{"compound": "CsYS2", "space_group": "R-3m, no. 166", "method": "r2SCAN", "remark": "without LO-TO splitting", "maximum zone-center phonon frequency (no LO-TO splitting) [cm-1]": 273}
{"compound": "PtSSe", "space_group": "C2/m, no. 12", "method": "optPBE-vdW", "remark": "without LO-TO splitting", "maximum zone-center phonon frequency (no LO-TO splitting) [cm-1]": 312}
{"compound": "Mo3Co3Al2", "space_group": "R32, no. 155", "system": "pressure: 12 GPa", "method": "r2SCAN", "remark": "without LO-TO splitting", "maximum zone-center phonon frequency (no LO-TO splitting) [cm-1]": 371}
{"compound": "CdP4", "space_group": "P21/c", "method": "LDA", "remark": "without LO-TO splitting", "maximum zone-center phonon frequency (no LO-TO splitting) [cm-1]": 472}
{"compound": "ordered W0.75Mo0.25Se2", "space_group": "P-6m2, no. 187", "system": "+2.4% isotropic strain within the (0001) plane", "method": "rVV10", "remark": "without LO-TO splitting", "maximum zone-center phonon frequency (no LO-TO splitting) [cm-1]": 322}
{"compound": "Ge3SeTe2", "space_group": "Immm", "method": "PET-OMat-S (machine-learned potential)", "remark": "without LO-TO splitting", "maximum zone-center phonon frequency (no LO-TO splitting) [cm-1]": 131}
{"compound": "wolframite-type GaTaO4", "space_group": "P2/c", "system": "+2.4% biaxial strain in the (001) plane", "method": "B3LYP", "remark": "without LO-TO splitting", "maximum zone-center phonon frequency (no LO-TO splitting) [cm-1]": 805}
{"compound": "Ag2CuSbS4", "space_group": "I-42m", "method": "WC", "remark": "without LO-TO splitting", "maximum zone-center phonon frequency (no LO-TO splitting) [cm-1]": 302}
{"compound": "ordered GeS1.5Te0.5", "space_group": "Pmn21, no. 31", "system": "same cell size and shape as Sn2S3Te", "method": "r2SCAN+rVV10", "remark": "without LO-TO splitting", "maximum zone-center phonon frequency (no LO-TO splitting) [cm-1]": 320}
{"compound": "TaNbWMo", "space_group": "I4/mmm", "system": "-1.5% biaxial strain in the (001) plane, other dimensions held", "method": "HSE06", "remark": "without LO-TO splitting", "maximum zone-center phonon frequency (no LO-TO splitting) [cm-1]": 270}
{"compound": "alpha-O", "space_group": "C2/m", "system": "at 4.5 GPa", "method": "rev-vdW-DF2", "remark": "without LO-TO splitting", "maximum zone-center phonon frequency (no LO-TO splitting) [cm-1]": 1565}
{"compound": "HfTi4Mn", "space_group": "C2/m, no. 12", "system": "-2.4% isotropic strain within the (001) plane", "method": "PBEsol", "remark": "without LO-TO splitting", "maximum zone-center phonon frequency (no LO-TO splitting) [cm-1]": 300}
{"compound": "TlSiTe3", "space_group": "C2/m, no. 12", "method": "rVV10", "remark": "without LO-TO splitting", "maximum zone-center phonon frequency (no LO-TO splitting) [cm-1]": 425}
{"compound": "A15 V3Sn", "space_group": "Pm-3n", "system": "-1.5% uniaxial strain along [110], other dimensions held", "method": "PBEsol", "remark": "without LO-TO splitting", "maximum zone-center phonon frequency (no LO-TO splitting) [cm-1]": 276}
{"compound": "NbMoSe3Te", "space_group": "P3m1", "system": "-3% biaxial strain in the (0001) plane, other dimensions held", "method": "rVV10", "remark": "without LO-TO splitting", "maximum zone-center phonon frequency (no LO-TO splitting) [cm-1]": 300}
{"compound": "15R-silicon carbide", "system": "-0.8% isotropic strain within the (11-20) plane", "method": "Tersoff (force field)", "remark": "without LO-TO splitting", "maximum zone-center phonon frequency (no LO-TO splitting) [cm-1]": 1012, "expt.": "unstrained SiC (15R, R3m): highest zone-centre phonon 965 cm⁻¹ (Raman)"}